Within MACE-MPA-0 (machine-learned potential), CdHgZn$_{2}$Se$_{4}$ in P$\bar{4}$2m, #111 (strained +1.5% in shear between [110] and [001]) (remark: without LO-TO splitting) is found to have an ω$_{max}$(Γ) of 184 1/cm. SrLu$_{2}$S$_{2}$H$_{4}$ in I4/mmm, #139 was studied in r²SCAN+D3(BJ)-ATM (remark: without LO-TO splitting), where its ω$_{max}$(Γ) equals 1148 1/cm. Within PBEsol, TiSe2 in Pbcn (-0.8% biaxial strain in the (001) plane) (remark: without LO-TO splitting) is found to have an ω$_{max}$(Γ) of 324 1/cm. Within HSE06, Cs$_{3}$Ag$_{2}$Br in P4/mmm, #123 (remark: without LO-TO splitting) is found to have an ω$_{max}$(Γ) of 75 1/cm. Within PBEsol, Ga4Al3N3Sb4 in R3m (remark: without LO-TO splitting) is found to have an ω$_{max}$(Γ) of 694 1/cm. LaCuOTe in P4/nmm was studied in vdW-DF2 (remark: without LO-TO splitting), where its ω$_{max}$(Γ) equals 381 1/cm. Sc3NiCu2 in Cmmm (at 6 GPa) was studied in PBEsol (remark: without LO-TO splitting), where its ω$_{max}$(Γ) equals 258 1/cm. Ca$_{2}$AlTaO$_{6}$ in Fm$\bar{3}$m, #225 (in the Sr$_{2}$AlTaO$_{6}$ lattice) was studied in HSE06 (remark: without LO-TO splitting), where its ω$_{max}$(Γ) equals 882 1/cm. Ba$_{2}$TlVO$_{6}$ in I4/m, #87 (in the Ba$_{2}$TlNbO$_{6}$ lattice) was studied in HSE06 (remark: doubtful; without LO-TO splitting), where its ω$_{max}$(Γ) equals 698 1/cm. ZrMoTe$_{4}$ in Pmmn, #59 was studied in rVV10 (remark: without LO-TO splitting), where its ω$_{max}$(Γ) equals 227 1/cm. Within rVV10, α-perfluoromethane in C2/c, #15 (remark: without LO-TO splitting) is found to have an ω$_{max}$(Γ) of 1207 1/cm. gamma-iron disilicide (+1.2% isotropic strain within the (001) plane) was studied in LDA (remark: without LO-TO splitting), where its ω$_{max}$(Γ) equals 334 1/cm.